* three-reactant thermal ALD of ruthenium on the Ru(0001) facet, with a [RuCl₂(CO)₃]2 dose, then an O₃ dose, then a H₂ dose, doses: 10 Pa for 2 s then 100 Pa for 10 s then 100 Pa for 10 s, with 5 s purges: a mean-field microkinetic model on rev-vdW-DF2 (worse than guessing on published processes) (remark: this model missed its lab check; the model has no sink for the precursor's carbon, so any that stays limits growth; no growth of Ru, with solid RuO2 favoured; that may be false, as this functional puts deposition too far uphill) net Ru growth per cycle (100 °C) 0.00 atoms/nm²